Crystal; Symmetry; Functional; Remark; Energy of mixing from GaAlO3 and GaInO3 in the R32 structure [meV/atom]
rhombohedral ordered GaAl₀.₅In₀.₅O₃; No. 146; DFT-PBE; doubtful: it includes the strain energy of another functional's geometry; 5.491